DFT results

| crystal | space group | system | functional | remark | result |
|---|---|---|---|---|---|
| trigonal MoSSe3V | P3m1 | - | LDA | doubtful: it includes the strain energy of another functional's geometry | ΔHf -0.68 eV atom⁻¹ |
| Ti8LiPdZn2 | I4/mmm | - | r²SCAN | - | density of states within about 0.4 eV of the Fermi energy 0.782 states/eV per atom |
| HfTaSeTe3 | Pm | +1% biaxial strain in the (001) plane | rVV10 | - | volume per atom 28.6 Å³/atom |
| orthorhombic AuHfNi2Zr | Cmmm | (001)-plane biaxial strain: +1% | r²SCAN | - | elastic strain energy 2.331 meV per atom; direction-averaged in-plane stress σip (positive for tension) 2.346 GPa |